First-principles data

optB86b-vdW run on UNi4Zn (space group F-43m), point defect V_Ni⁰, 24-atom supercell finished: mean density of states in a window of roughly ±0.4 eV centred on EF = 1.290 states/eV per atom
r2SCAN+D3(BJ)-ATM run on Zr3AlC2 MAX phase, point defect O_C, O doping level: 25% finished: mean density of states in a window of roughly ±0.4 eV centred on EF = 0.344 states/eV per atom